First-principles data

Compound  Theory  Remark  Result
amorphous Ge0.08As0.05Se0.71S0.16  r²SCAN+rVV10  a learned potential made the glass  density 3.902 g/cm³; Young's modulus 12.299 GPa; mean coordination 2.210; mean bond length 2.332 Å; formation energy 0.003 eV/atom
amorphous Zn0.62W0.2Ge0.18O1.58  r²SCAN+rVV10  a learned potential made the glass  density 5.85 g/cm³
amorphous Fe73B18Ni9  DFT (r2SCAN)  a learned potential made the glass  density 7.47 g/cm³
amorphous Co0.49Ni0.35B0.16  DFT (r2SCAN)  a learned potential made the glass; some cells are partly ordered  density 8.48 g/cm³
amorphous Zr0.667Co0.333  DFT (r2SCAN)  a learned potential made the glass  density 7.16 g/cm³
amorphous Si0.74Al0.17Ti0.09O1.915  a learned potential  -  density 2.306 g/cm³; number density 67.131 atoms/nm³; mean coordination of the cations 4.056
amorphous Ge49Te28Se23  r²SCAN+rVV10  a learned potential made the glass  density 5.184 g/cm³; Young's modulus 28.988 GPa; mean coordination 3.000; mean bond length 2.614 Å; formation energy -0.017 eV/atom
amorphous Hf65Al30Sr5 oxide  r²SCAN+rVV10  a learned potential made the glass  density 7.676 g/cm³; Young's modulus 144.208 GPa; mean coordination of the cations 5.953; mean bond length 2.077 Å; formation energy -3.565 eV/atom
amorphous Ti0.61La0.39O1.805  r²SCAN+rVV10  a learned potential made the glass  density 5.06 g/cm³
amorphous Hf0.6Y0.4O1.8  r²SCAN+rVV10  a learned potential made the glass  density 7.82 g/cm³
amorphous Ta0.57Al0.43O2.07  r²SCAN+rVV10  a learned potential made the glass  density 6.19 g/cm³
amorphous Hf0.67Zr0.2Si0.13O2  r²SCAN+rVV10  a learned potential made the glass  density 7.750 g/cm³; Young's modulus 141.899 GPa; mean coordination of the cations 6.140; mean bond length 2.077 Å; formation energy -3.600 eV/atom